* orthorhombic KAgCrO₄ in Cmcm, spin polarization neglected: r2SCAN+U formation energy -1.58 eV per atom
* β-zirconium nitride bromide: DFT (r2SCAN) formation energy -1.91 eV per atom
* TiVAl5Si in P4/mmm: DFT (r2SCAN) formation energy -0.32 eV per atom
* LaTaO4 in I41/a: hybrid DFT (HSE06) formation energy -3.35 eV per atom
* tetragonal Ba₃HfRe₂O₉ in P4/mmm: DFT (r2SCAN) formation energy -2.75 eV per atom
* hexagonal KAgTe in P6̄m2: HSEsol formation energy -0.73 eV per atom
* trigonal Tl₄Ca₃Mn₂S₇ in P3m1: DFT (r2SCAN) formation energy -1.34 eV per atom
* Ho3Mg3PtIn2 in P-62m: DFT (r2SCAN) formation energy -0.66 eV per atom